{"formula": "V_O + H near the HfO2/Ge(001) interface", "case": "0.4 Å deep in a-HfO2 from interface 1 (top (001) surface of Ge)", "xc": "HISS", "remark": "one site in one model; one charge is only metastable; the passivant doesn't stay bonded at the defect; includes a wider rearrangement of the stack; the same calculation in HSE06 missed its lab check", "transition level above valence band of Ge (+2/+1) [eV]": -0.05, "transition level above valence band of Ge (+1/0) [eV]": 1.88, "transition level above valence band of Ge (+1/-1) [eV]": 1.16}
{"formula": "near-interface O vacancy in GeO2/Ge(001)", "case": "layer: amorphous GeO2, distance from interface 1: 4.8 Å, bonded atoms: 2 Ge", "xc": "HISS", "remark": "one site in one model; one charge is only metastable; the same calculation in HSE06 missed its lab check", "transition level above valence band of Ge (+1/0) [eV]": -0.24, "transition level above valence band of Ge (0/-1) [eV]": 1.60}
{"formula": "V_Si near the interface of a pseudomorphic Ge film on Si(001)", "case": "2.1 Å into the Si from interface 1, Si coordination 4", "xc": "r2SCAN", "remark": "one site in one model; one charge is only metastable; the defect moves or rebonds away from this site; a nearby site is lower; the same calculation in HSE06 missed its lab check", "transition level above valence band of Ge (-1/-2) [eV]": 0.04}
{"formula": "near-interfacial V_Ge center in a SiO2-on-Ge(001) stack", "case": "7.7 Å into the Ge from interface 1, Ge coordination 4", "xc": "HISS", "remark": "one site in one model; not converged with the cell's size; the same calculation in HSE06 missed its lab check", "transition level above valence band of Ge (0/-1) [eV]": 0.12, "transition level above valence band of Ge (-1/-2) [eV]": 0.43, "transition level above valence band of Ge (-2/-3) [eV]": 0.80}
{"formula": "H interstitial near the Ge(001) interface with Al2O3", "case": "lower Ge(001)/Al2O3 interface 2, 6.8 Å into the Ge, charge +1 bonded to 2 Ge, charge -1 bonded to 1 Ge", "xc": "r2SCAN", "remark": "one site in one model; a metastable level in HSE06; not converged with the cell's size; the same calculation in HSE06 missed its lab check", "transition level above valence band of Ge (+1/0) [eV]": 0.18, "transition level above valence band of Ge (0/-1) [eV]": 0.17}